At the GGA-PBEsol level, DyWB4 in Pbam shows a formation energy of -0.64 eV per atom.
According to r²SCAN, Sc3Pd2Al2Ga2 in Pm has a formation energy of -0.85 eV per atom.
According to TM, a (001)-oriented surface of intermetallic VIr2Al8 in Immm, No. 71 (11.1 Å slab) has a work function of 4.66 eV.
According to GGA-PBEsol, a (100)-oriented surface of intermetallic Zr3Ir in I-42m, No. 121 (13.3 Å slab) has a surface energy of 2.09 J/m².
At the r²SCAN level, a S dopant on an As site (S_As) in K3BAs2 in C2/c, No. 15 (1 out of 8) shows a substitution energy of -0.37 eV.
According to r²SCAN, intermetallic Ta3Nb5 in P4/mmm, No. 123 has a lattice constant a of 3.302 Å, a lattice constant c of 13.22 Å, a density of 11.61 g/cm³, a mean distance to the nearest neighbour of 2.854 Å and a shortest distance between two atoms of 2.847 Å.
According to MACE-MPA-0 (machine-learned potential), a Ca dopant on a Zn site (Ca_Zn) in InGaZnO4 (IGZO) in R3m, No. 160 (1 out of 4) has a substitution energy of -2.75 eV.
According to HSE, a Sc dopant on a Mg site (Sc_Mg) in magnesium molybdenum sulfide (MgMo3S4) in P-1, No. 2 (1 out of 4) (remark: doubtful: it includes the strain energy of another functional's geometry) has a substitution energy of -0.48 eV.
At the GGA-PBEsol level, LaPdAuSn2 in P21/m shows a lowest optical phonon at the zone centre (negative if imaginary) of 30.00 cm⁻¹.
At the HSE level, a Se dopant on an I site (Se_I) (site 2 of 4) in MoI3 (molybdenum triiodide) in Pmmn, No. 59 (1 out of 24) (remark: doubtful: it includes the strain energy of another functional's geometry) shows a substitution energy of 0.68 eV.
At the r²SCAN+rVV10 level, Co substituting for Fe in Fe2AlSi in P4/mmm (1 in 16) (remark: doubtful: it includes the strain energy of another functional's geometry) shows a substitution energy of -0.83 eV.
At the PET-OMAD-S (machine-learned potential) level, KLi2AsBr6 in R-3 shows a lowest optical phonon at the zone centre (negative if imaginary) of 54.72 cm⁻¹.